When Mo3NbC2N2 (P3m1) is calculated with DFT-PBEsol, the near-Fermi-level density of states (DOS, window half-width ≈ 0.2 eV) is 0.333 states/eV per atom.

When ordered Hf0.25Ti0.75Si (Pmmm) is calculated with DFT-PBEsol, the near-Fermi-level density of states (DOS, window half-width ≈ 0.2 eV) is 0.560 states/eV per atom.

When a sheet of HfZrNbSe6 is calculated with WC (remark: doubtful), the near-Fermi-level density of states (DOS, window half-width ≈ 0.2 eV) is 0.500 states/eV per atom.

When NiCeSi2 (Cmcm) is calculated with DFT-PBE (remark: doubtful), the near-Fermi-level density of states (DOS, window half-width ≈ 0.2 eV) is 1.096 states/eV per atom.

We ran DFT-PBE on ZrTiTa2Si4 (Pmm2) (on the lattice of ZrTiV2Si4) and found that its near-Fermi-level density of states (DOS, window half-width ≈ 0.2 eV) is 0.452 states/eV per atom.

We ran r2SCAN+rVV10 on elemental selenium (Se) (C2/m) (remark: doubtful) and found that its near-Fermi-level density of states (DOS, window half-width ≈ 0.2 eV) is 0.133 states/eV per atom.

We ran DFT-PBEsol on ZrScH4 (R-3m) and found that its near-Fermi-level density of states (DOS, window half-width ≈ 0.2 eV) is 0.252 states/eV per atom.

We ran DFT (LDA) on Zr2Si3C3Sn2 (R3m) and found that its near-Fermi-level density of states (DOS, window half-width ≈ 0.2 eV) is 0.529 states/eV per atom.

We ran DFT-PBE on Mo2Nb (I4/mmm) and found that its near-Fermi-level density of states (DOS, window half-width ≈ 0.2 eV) is 0.485 states/eV per atom, its average vF is 7.601 10⁵ m/s, its G_VRH is 98.74 GPa, its E_VRH is 259.1 GPa, its elastic stiffness coefficient c11 is 407.9 GPa and its elastic stiffness coefficient c12 is 141.9 GPa.

We ran DFT-PBE on ZrCu (Pm-3m) (+1.6% uniaxial strain along [110], other dimensions held) and found that its near-Fermi-level density of states (DOS, window half-width ≈ 0.2 eV) is 1.279 states/eV per atom, its average vF is 2.981 10⁵ m/s, its DOS spin polarization near EF is -8.81 %, its largest on-site spin moment is 0.179 μ_B, its E(ε) − E(0) is 2.029 meV per atom and its uniaxial stress σ (positive in tension) is 2.544 GPa.

We ran vdW-DF-C09 on Cr2FeS2Se2 (C2/m) (-1.6% biaxial strain in the (001) plane) and found that its near-Fermi-level density of states (DOS, window half-width ≈ 0.2 eV) is 0.573 states/eV per atom, its DOS spin polarization near EF is 75.17 % and its largest on-site spin moment is 2.899 μ_B.

When Nb2TaZrN4 (Pmm2) (-1% biaxial strain in the (001) plane) is calculated with DFT (r2SCAN), the near-Fermi-level density of states (DOS, window half-width ≈ 0.2 eV) is 0.336 states/eV per atom, the E(ε) − E(0) is 4.750 meV per atom and the average in-plane normal stress (+ tensile, − compressive) is -6.817 GPa.

We ran DFT (LDA) on MoHfCN (I-4m2) and found that its near-Fermi-level density of states (DOS, window half-width ≈ 0.2 eV) is 0.499 states/eV per atom.

We ran DFT-PBE on In2Sr4PN (Amm2) (-1% uniaxial strain along [100]) (remark: doubtful: the average over energy may be far from the value at the Fermi level itself, and can even change the other way) and found that its near-Fermi-level density of states (DOS, window half-width ≈ 0.2 eV) is 0.494 states/eV per atom.

When AgCuGa (R3m) is calculated with DFT-PBE (remark: doubtful), the near-Fermi-level density of states (DOS, window half-width ≈ 0.2 eV) is 0.304 states/eV per atom.

We ran DFT (r2SCAN) on Hf2TiNiSi4 (Pm) (+3.6% shear strain between [100] and [010]) and found that its near-Fermi-level density of states (DOS, window half-width ≈ 0.2 eV) is 0.518 states/eV per atom, its E(ε) − E(0) is 5.560 meV per atom and its tangential stress is 3.149 GPa.